Simulation summary

At the r²SCAN+rVV10 level, Co3 Sr2 (P-3m1, trigonal) shows a nearest-neighbour Co–Co distance of 2.36 Å and a distance between the nearest strontium and cobalt atoms of 2.87 Å.

At the r²SCAN+rVV10 level, Br8 K1 Ta1 Tl2 (P-1, triclinic) shows a distance between the nearest tantalum and bromine atoms of 2.48 Å, a distance between the nearest thallium and bromine atoms of 2.99 Å and a distance between the nearest potassium and bromine atoms of 3.24 Å.

According to DFT-r2SCAN, HfTi2N2 (Immm) has a distance between the nearest titanium and nitrogen atoms of 2.07 Å and a distance between the nearest hafnium and nitrogen atoms of 2.22 Å.

At the DFT-r2SCAN level, O1 S2 Y2 (P21/c, monoclinic) shows a distance between the nearest yttrium and oxygen atoms of 2.25 Å and a distance between the nearest yttrium and sulfur atoms of 2.74 Å.